1. Heusler MnCo$_2$Sn, +3% uniaxial strain along [110]: PBEsol+DMFT largest lasting moment of a d shell in the paramagnet 3.576 μB, largest instantaneous moment of a d shell 3.722 μB
2. SrPd$_2$Sn$_2$ (I4/mmm, No. 139): PBEsol+DMFT largest lasting moment of a d shell in the paramagnet 0.007 μB, largest instantaneous moment of a d shell 0.643 μB, mass enhancement of the quasiparticles 1.008